Computed values

Calculations on the cubic ScTaRuFe (110) surface in F$\bar{4}$3m, cubic (6.6 Å film) with DFT (PBEsol) yield a net magnetic moment of 0.20 μB/atom. Calculations on a neutral missing Si atom (site 5 of 13) in monoclinic Sn$_{3}$Si$_{13}$ in Cm, monoclinic (32-atom cell) with HSE06 hybrid DFT yield a theoretical gap between filled and empty levels of 0.000 eV. Calculations on Y substituting for Lu in NaLuRuH6 in F-43m (1 in 4) with r2SCAN0 yield a theoretical widest gap near the Fermi level of 5.051 eV and a theoretical gap between filled and empty levels of 5.051 eV. With M06-SX, we obtain for GaBSi4P2 in I-4 a volume of 17.2 Å³/atom. With r2SCAN meta-GGA, we obtain for Sn-site Ag (3-fold site) in trigonal Sn$_{2}$Ge$_{4}$SeTe$_{5}$ in P3m1, trigonal (1 in 6) (remark: doubtful: it includes the strain energy of another functional's geometry) a substitution energy of 0.66 eV. Calculations on the (10-10) surface of Sc2Zn2O5 in P-3m1 (8.3 Å film) with HSE06 hybrid DFT yield a theoretical smallest direct gap of 3.463 eV. With HSE06 hybrid DFT, we obtain for a neutral missing Co atom (15-fold site) in hexagonal Co$_{5}$Si$_{3}$ in P6$_{3}$/mcm, hexagonal (32-atom cell, Co-rich) (remark: doubtful: it includes the strain energy of another functional's geometry) a formation energy of -0.37 eV. Calculations on B-site Ge (site 2 of 2) in hexagonal AlB$_{2}$P$_{3}$ in P6$_{3}$mc, hexagonal (1 in 16) with r2SCAN meta-GGA yield a lattice constant a of 3.426 Å, a lattice constant c of 17.45 Å, a mean distance from the doped site to its 4 nearest neighbours of 2.289 Å and a change in volume per atom of 2.462 %. With r2SCAN meta-GGA, we obtain for the trigonal CdZn$_{2}$Se$_{3}$ (11$\bar{2}$0) surface in P3m1, trigonal (8.2 Å film) a surface energy of 0.35 J/m2. Calculations on neutral Pd on the Au site in tetragonal Pd$_{9}$Au$_{2}$Zn in P4/mmm, tetragonal (24-atom cell, from the pure elements) with r2SCAN+D3(BJ)+SOC (remark: doubtful: it includes the strain energy of another functional's geometry) yield a formation energy of 0.30 eV. Calculations on the (100) surface of Ta8Zn in I4/mmm (9.6 Å film) with r2SCAN meta-GGA yield a surface energy of 2.96 J/m2. Calculations on In substituting for Pd in Ti3PdAl2 in Cmmm (1 in 6) with r2SCAN meta-GGA yield a density of states within about 0.4 eV of the Fermi level of 0.928 states/eV per atom. Calculations on a neutral missing Pd atom in trigonal La$_{2}$Pd$_{6}$Zn in P$\bar{3}$m1, trigonal (27-atom cell, from the pure elements) with r2SCAN meta-GGA yield a formation energy of 1.48 eV. Calculations on AgCu2Al4 in I4mm with EAM (force field) (remark: without LO-TO splitting) yield a highest zone-center phonon frequency of 281 cm-1. Calculations on the (110) surface of Sc5RuPd4 in P4/mmm (4.6 Å film) with vdW-DF-C09 (remark: doubtful: it includes the strain energy of another functional's geometry) yield a surface energy of 1.73 J/m2. Calculations on vanadium-site Zr in orthorhombic NbVO$_{5}$ in Pnma, orthorhombic (1 in 4) with DFT (PBEsol) yield a theoretical widest gap near the Fermi level of 2.041 eV and a theoretical gap between filled and empty levels of 0.000 eV. With HSE06 hybrid DFT, we obtain for tetragonal Zr$_{2}$VPdN in P4/mmm, tetragonal (remark: doubtful: the cells may be in different spin or electronic states, so their differences needn't come from the stated change) a density of states within about 0.4 eV of the Fermi level of 0.577 states/eV per atom. Calculations on Co-site Cu in monoclinic Ac$_{2}$CoSnO$_{6}$ in C2/m, monoclinic (1 in 4) with HSE06 hybrid DFT (remark: not the ground state; doubtful) yield a theoretical widest gap near the Fermi level of 2.788 eV. Calculations on 3R β-CuCNS in R3m with r2SCAN+rVV10 yield a theoretical widest gap near the Fermi level of 2.360 eV and a theoretical gap between filled and empty levels of 2.360 eV. In the lab, it shows an optical gap of 3.6 eV (β, p-type, absorption edge at 345 nm, diffuse reflectance). Calculations on cubic barium hexafluorosilicate in Fm$\bar{3}$m, cubic with DFT (PBEsol) yield a Poisson's ratio (Hill average) of 0.342. With DFT (PBEsol), we obtain for the (101) surface of Ti5Mn4Fe in P4/mmm (11.5 Å film) a net magnetic moment of 0.36 μB/atom. Calculations on the orthorhombic HfSi$_{2}$C$_{3}$ (100) surface in Imm2, orthorhombic (9.6 Å film) with HSE06 hybrid DFT yield a theoretical band gap of 1.74 eV. With rVV10, we obtain for a neutral missing Te atom (next to 6 Pb) in tetragonal Pb$_{3}$SnSe$_{2}$Te$_{2}$ in P4mm, tetragonal (32-atom cell) (remark: doubtful) a net spin moment of the cell of 0.221 μB and a largest spin moment on one atom of 0.032 μB. Calculations on a neutral O interstitial in Mo3Zn in Pm-3n (32-atom cell, Mo-rich) with DFT (PBEsol) yield a formation energy of 0.02 eV. Calculations on Mg3Pt4Zn in C2/m with r2SCAN+SOC yield a density of states within about 0.4 eV of the Fermi level of 0.235 states/eV per atom. Calculations on neutral Ag on the Ga site in hexagonal ScAgGa in P$\bar{6}$m2, hexagonal (36-atom cell) with r2SCAN-L yield a density of states within about 0.4 eV of the Fermi level of 0.625 states/eV per atom. With r2SCAN meta-GGA, we obtain for a neutral Pd vacancy in SrPd2Zn in C2/m (36-atom cell) a density of states within about 0.4 eV of the Fermi level of 0.337 states/eV per atom. Calculations on Sr2Pd4BiSb in C2/c with vdW-DF-C09 (remark: doubtful: it includes the strain energy of another functional's geometry) yield a formation energy of -0.67 eV/atom. Calculations on the monoclinic Sc$_{2}$MnFeCGe$_{2}$ (010) surface in Cm, monoclinic (3.7 Å film) with r2SCAN meta-GGA yield a theoretical band gap of 0.00 eV. Calculations on Al-site Sn in tetragonal ZrNb$_{2}$Al in P4/mmm, tetragonal (1 in 8) with r2SCAN meta-GGA yield a lattice constant a of 4.032 Å, a lattice constant c of 4.623 Å, a mean distance from the doped site to its 12 nearest neighbours of 3.031 Å and a change in volume per atom of 0.850 %. With DFT (PBEsol), we obtain for V5RhPt4 in P4/mmm a lowest optical phonon at the zone centre (negative if imaginary) of 53.60 cm⁻¹. Calculations on Ti-site Na in D019 Ti$_{3}$In in P6$_{3}$/mmc, hexagonal (1 in 18) with N12 yield a density of states within about 0.4 eV of the Fermi level of 1.356 states/eV per atom.